First-principles data

We ran ωB97X-D3(BJ) on gaseous Ta(NEt)Cl3⁻ (doublet, anion of: trichloro(ethylimido)tantalum) and found that its charge on the Ta atom from Hirshfeld population analysis (HPA) is 0.40 e, its Hirshfeld charge on the ethylimido ligand is -0.40 e, its min. signed Hirshfeld charge on one Cl atom is -0.35 e, its most positive chlorine Hirshfeld atomic charge is -0.29 e, its unpaired spin population on tantalum from Hirshfeld analysis is 0.82 and its Hirshfeld spin population on the ethylimido ligand is -0.01.
When Be on Si's site in diamond cubic Si [Fd-3m] (charge -2, no free-carrier scattering, 1e20 defects/cm³) is calculated with HSE06 (partly with r2SCAN force constants) + T-matrix and Boltzmann transport (remark: the same calculation in r2SCAN missed its lab check on dopants that give free carriers), the κph at 300 K for a 20 nm phonon-boundary scattering length is 16.4 W/(m·K), the κph at 300 K for a 100 nm phonon-boundary scattering length is 38.3 W/(m·K) and the κph at 300 K for a 1000 nm phonon-boundary scattering length is 74.4 W/(m·K).
We ran rev-vdW-DF2 on the dissociation of adsorbed SiO into adsorbed O and Si on Al-terminated RuAl(100) (remark: not checked against measurements) and found that its ΔE of reaction with adsorbates at infinite separation is 0.13 eV.
When Re on Si's site in zinc-blende SiGe [F-43m] (an ordered alloy, net spin 2 μB at charge +1 and 1 μB at charge 0) is calculated with HSE06 + one-dimensional multiphonon theory (remark: other routes probably dominate; depends on where the coupling is taken; such values missed their lab check badly, and real capture can be far faster), the hole capture cross-section σp at 300 K via direct multiphonon emission, defect charge q = 0 before capture is 3.3e-20 cm², the hole capture cross-section σp at 150 K via direct multiphonon emission, defect charge q = 0 before capture is 5.8e-20 cm², the hole capture cross-section σp at 450 K via direct multiphonon emission, defect charge q = 0 before capture is 2.2e-20 cm², the nonradiative hole capture coefficient at 300 K, direct multiphonon emission, for a centre initially in charge state 0 is 5.6e-13 cm³/s and the Ea(σp) near 300 K, q = 0 before capture is -0.02 eV.
We ran B2GP-PLYP-D3(BJ)//ωB97X-D3(BJ) on gaseous Fe(allyl)⁺ (triplet, cation of: (allyl)iron) (remark: a ground state's spin is unsure) and found that its change in electronic energy from triplet to quintet is 0.15 eV.
We ran HSE06 hybrid DFT on Pt_Zr in monoclinic zirconia [P21/c] and found that its nearest-neighbor Pt-O distance (charge state +2) is 1.91 Å, its magnitude of the Pt displacement from its lattice site for defect charge +2 is 0.08 Å, its nearest-neighbor Pt-O distance (charge state +1) is 1.93 Å, its magnitude of the Pt displacement from its lattice site for defect charge +1 is 0.33 Å, its nearest-neighbor Pt-O distance (charge state 0) is 1.96 Å and its magnitude of the Pt displacement from its lattice site for defect charge 0 is 0.30 Å.
When the reaction Hf(NMe2)4 → C8H23HfN4* + H* (by C-H scission; Hf(NMe2)4 = tetrakis(dimethylamido)hafnium) at a full inhibitor layer of trimethylamine (bound by NMe3 → C3H8N* + ½ H2; 3.4 per nm²) on bare tungsten(110) (slab cell with a surface area of 1.48 nm²) is calculated with rev-vdW-DF2//r2SCAN+rVV10 (remark: not checked against measurements; an unconfirmed saddle; the inhibitors move aside, over an unknown barrier), the ΔE‡ relative to the separated reactants is 0.47 eV, the energy barrier with respect to the adsorbed state is 1.08 eV and the inhibitor-induced shift in transition-state energy (inhibited minus uninhibited surface, each at its best site) is 3.51 eV.
When (Ga, Nb) co-doped SrTiO3 perovskite (1 Ga and 1 Nb on Ti sites per 8 f.u.) (lowest-energy config. found, stress = 0, SG P1, pseudocubic a ≤ b ≤ c) is calculated with DFT-LDA (remark: not checked against measurements; the cell is polar, so this may be a frozen ferroelectric's response; omits the quantum motion that keeps real SrTiO3 non-polar; includes local shifts around the defects), the point-charge polarization with formal ionic charges is 4.0 μC/cm2.
When an ordered monolayer of the amine C4H11N (R-NH2 → RNH2*, R = butyl) on bare Ru(0001) (3.97 molecules per nm², 1 per cell) is calculated with rev-vdW-DF2 (remark: this kind of calculation missed its lab check; such changes were mostly too negative), the work function shift ΔΦ on coating is -2.71 eV.
When the reaction Sn (second layer) + Si (top layer) → Sn (top layer) + Si (second layer) (direct exchange between the top two layers; the two bonded atoms swap places directly, with no adatom or vacancy to help) on H-covered Si(001)-2×1, strained by −1.5% in its plane (2.29 nm² cell) is calculated with transition-state theory on r2SCAN+rVV10 (remark: not checked against measurements), the base-10 logarithm of the barrier-crossing rate constant in s⁻¹ at 400 °C is -8.4, the base-10 logarithm of the barrier-crossing rate constant in s⁻¹ at 600 °C is -3.3, the base-10 logarithm of the barrier-crossing rate constant in s⁻¹ at 800 °C is -0.1 and the base-10 logarithm of the barrier-crossing rate constant in s⁻¹ at 1000 °C is 2.1.
When gaseous CClBr2⁺ (singlet, cation of: dibromochloromethyl radical) is calculated with ωB97X-D3(BJ), the harmonic wave number ν̃ of vibration 1 of 6 in order of increasing energy is 202 cm-1, the harmonic wave number ν̃ of vibration 2 of 6 in order of increasing energy is 242 cm-1, the harmonic wave number ν̃ of vibration 3 of 6 in order of increasing energy is 416 cm-1, the harmonic wave number ν̃ of vibration 4 of 6 in order of increasing energy is 473 cm-1, the harmonic wave number ν̃ of vibration 5 of 6 in order of increasing energy is 949 cm-1 and the harmonic wave number ν̃ of vibration 6 of 6 in order of increasing energy is 1038 cm-1.
When the reaction [C5H7O2]* + HfCp2Me2 → Me* + [C5H7O2]Hf(C5H5)2Me* (HfCp2Me2 = bis(cyclopentadienyl)dimethylhafnium) at a full inhibitor layer of acetylacetone (enol) (bound by Hacac + OH* → C5H7O2* + H2O; 3.3 per nm²) on amorphous HfO2 with 6.7 OH per 100 Å² of surface (surface cell area 1.19 nm², p = 10 Pa) is calculated with transition-state theory on rev-vdW-DF2//r2SCAN+rVV10 (remark: not checked against measurements; a higher saddle may lie on the way; a product has no bond to the surface, and might desorb; an unconfirmed saddle; one patch of a glass that a learned potential made; the product can fall back, so it assumes a further step that takes 1 s; with estimated vibrations), the log10 of the net rate per site in s⁻¹ at 150 °C, for this reaction in the absence of competing ones is -18.6, the log10 of the net rate per site in s⁻¹ at 250 °C, for this reaction in the absence of competing ones is -15.9 and the log10 of the net rate per site in s⁻¹ at 350 °C, for this reaction in the absence of competing ones is -15.6.